First-principles data

Within DFT-HSE06, CdGaPS [R3m] is found to have a theoretical direct gap E_g^dir of 2.14 eV and a theoretical E_g^SOC of 2.11 eV.
Hf5CON3 [R3m] (no spin) was studied in DFT-r2SCAN, where its density equals 13.54 g cm⁻³, its cohesive energy equals 7.48 eV per atom and its DOS(E_F) equals 0.321 per eV per atom.
Mg4CdTe5 [I-4] was studied in QSGW with the vertex, where its QP energy gap at the vertex-corrected QSGW level equals 3.63 eV and its E_g^dir (QSGW + vertex) equals 3.63 eV.
The (100) surface of gadolinium orthovanadate [#141] was studied in DFT-r2SCAN (remark: on (100), next to Gd and O), where its ΔE‡_diss(H2*, r²SCAN) equals 1.73 eV, its ΔE‡_diss from H2(g) (r²SCAN) equals 1.591 eV and its energy of the H2 dissociation transition state with the r2SCAN functional equals 1.59 eV.
Within r2SCAN+rVV10, ScKS2 [#166] is found to have a density of 2.71 g cm⁻³, a decomposition energy (negative if stable) of -102 meV/atom and a cohesive energy of 4.88 eV per atom.
NaTl-type InNa was studied in r2SCAN+rVV10, where its ΔE_f equals -0.24 eV per atom.
Within r2SCAN+D4, As2TeS6 [#12] is found to have a modulus of rigidity of 18 GPa and a Young's modulus (Y) of 47 GPa.
An isolated Au solute atom in B2 ruthenium monosilicide was studied in DFT-r2SCAN, where its solution energy of Au equals 1.49 eV, its E_sol(Au) at the solubility limit equals 1.49 eV and its change in crystal volume on incorporating a single gold impurity equals 6.9 Å3.
The (001) surface of ZnHf3N [#63] was studied in r2SCAN+rVV10, where its surface energy σ equals 2.41 J/m².
Within r2SCAN+rVV10, rock-salt strontia [#225] is found to have a density of 5.06 g cm⁻³ and a cohesive energy of 5.42 eV per atom. When it is measured, the density is 5.05 g/cm³ (cubic) and the cohesive energy is 240 kcal/mol.
Within DFT-HSE06, Al7BiAg16B8O32 [#82] is found to have a theoretical E_g^SOC of 1.50 eV, a density of 6.30 g cm⁻³ and a decomposition energy (negative if stable) of 97 meV/atom.
Al2Th2C3 [#58] was studied in DFT-r2SCAN, where its modulus of rigidity equals 111 GPa and its Young's modulus (Y) equals 267 GPa.